Computed values

aqueous cleavage of the Si-Ge bond of SiH-Ge at a corner of a ten-atom cage cut from silicon and capped with H, as on a (111) face, with Si elsewhere (a cluster model of SiGe) by HF2⁻, 1 M etchant, 3 more waters treated explicitly, associative channel; ωB97M-V/C-PCM//B3LYP-D4 (remark: this method missed its lab check; rough, as its top isn't a saddle; ωB97M-V's barriers for Ge and SiGe are far above those from measured etch rates); ΔG‡(25 °C, largest rise from reactants or any earlier minimum) 90.7 kJ/mol; log10 of the Eyring rate constant per bond (s⁻¹) at 25 °C and 1 M etchant -3.1